First-principles data

r²SCAN run on Hf₅Al₂C₃ in R-3m, #166 finished: u_rms,∥c(Hf, 298 K) = 0.053 Å, √⟨u_⊥c²⟩ of Hf at 298 K = 0.051 Å, u_rms,∥c(Al, 298 K) = 0.063 Å, √⟨u_⊥c²⟩ of Al at 298 K = 0.118 Å, u_rms,∥c(C, 298 K) = 0.066 Å, √⟨u_⊥c²⟩ of C at 298 K = 0.059 Å
r²SCAN run on Gd2MoO3(SeO3)3 in P-1 finished: u_rms(Gd) along a at 298 K = 0.071 Å, square root of the b-axis mean-square displacement of Gd at 298 K = 0.074 Å, u_rms,∥c(Gd, 298 K) = 0.073 Å, u_rms(Mo) along a at 298 K = 0.068 Å, square root of the b-axis mean-square displacement of Mo at 298 K = 0.072 Å, u_rms,∥c(Mo, 298 K) = 0.072 Å
r²SCAN run on Dy2Zn(SO4)2(TeO3)2 in P-1 finished: u_rms(O) along a at 298 K = 0.111 Å, square root of the b-axis mean-square displacement of O at 298 K = 0.107 Å, u_rms,∥c(O, 298 K) = 0.103 Å
r2SCAN+U run on SrMnO(BO₃) in Pnma, #62 finished: u_rms(B) along a at 298 K = 0.080 Å, square root of the b-axis mean-square displacement of B at 298 K = 0.076 Å, u_rms,∥c(B, 298 K) = 0.070 Å, u_rms(O) along a at 298 K = 0.101 Å, square root of the b-axis mean-square displacement of O at 298 K = 0.082 Å, u_rms,∥c(O, 298 K) = 0.077 Å
r²SCAN run on CaTi2O5 in Pmmn finished: u_rms(Ca) along a at 298 K = 0.077 Å, square root of the b-axis mean-square displacement of Ca at 298 K = 0.098 Å, u_rms,∥c(Ca, 298 K) = 0.088 Å, u_rms(Ti) along a at 298 K = 0.062 Å, square root of the b-axis mean-square displacement of Ti at 298 K = 0.063 Å, u_rms,∥c(Ti, 298 K) = 0.082 Å
r²SCAN run on NdOCl in P4/nmm finished: u_rms,∥c(Nd, 298 K) = 0.077 Å, √⟨u_⊥c²⟩ of Nd at 298 K = 0.070 Å, u_rms,∥c(O, 298 K) = 0.091 Å, √⟨u_⊥c²⟩ of O at 298 K = 0.074 Å, u_rms,∥c(Cl, 298 K) = 0.096 Å, √⟨u_⊥c²⟩ of Cl at 298 K = 0.113 Å
r²SCAN run on Bi₄Ir₂O₁₁ in P-1, #2 finished: u_rms(O) along a at 298 K = 0.084 Å, square root of the b-axis mean-square displacement of O at 298 K = 0.088 Å, u_rms,∥c(O, 298 K) = 0.101 Å
r2SCAN+U run on Zn₂GaV₃O₈ in R-3, #148 finished: u_rms,∥c(Zn, 298 K) = 0.073 Å, √⟨u_⊥c²⟩ of Zn at 298 K = 0.070 Å, u_rms,∥c(Ga, 298 K) = 0.056 Å, √⟨u_⊥c²⟩ of Ga at 298 K = 0.065 Å, u_rms,∥c(V, 298 K) = 0.061 Å, √⟨u_⊥c²⟩ of V at 298 K = 0.060 Å
r²SCAN run on CaCrTeO₆ in P-31c, #163 finished: u_rms,∥c(Ca, 298 K) = 0.076 Å, √⟨u_⊥c²⟩ of Ca at 298 K = 0.090 Å, u_rms,∥c(Cr, 298 K) = 0.081 Å, √⟨u_⊥c²⟩ of Cr at 298 K = 0.063 Å, u_rms,∥c(Te, 298 K) = 0.074 Å, √⟨u_⊥c²⟩ of Te at 298 K = 0.060 Å
r²SCAN run on Ca₂ZrS₄ in Pbam, #55 finished: u_rms(S) along a at 298 K = 0.092 Å, square root of the b-axis mean-square displacement of S at 298 K = 0.098 Å, u_rms,∥c(S, 298 K) = 0.087 Å
r²SCAN run on Zn₂BeO₃ in Imm2, #44 finished: u_rms(Zn) along a at 298 K = 0.081 Å, square root of the b-axis mean-square displacement of Zn at 298 K = 0.078 Å, u_rms,∥c(Zn, 298 K) = 0.077 Å, u_rms(Be) along a at 298 K = 0.085 Å, square root of the b-axis mean-square displacement of Be at 298 K = 0.073 Å, u_rms,∥c(Be, 298 K) = 0.075 Å
r2SCAN+U run on UMoO5 in Pcca finished: u_rms(U) along a at 298 K = 0.062 Å, square root of the b-axis mean-square displacement of U at 298 K = 0.051 Å, u_rms,∥c(U, 298 K) = 0.059 Å, u_rms(Mo) along a at 298 K = 0.055 Å, square root of the b-axis mean-square displacement of Mo at 298 K = 0.073 Å, u_rms,∥c(Mo, 298 K) = 0.055 Å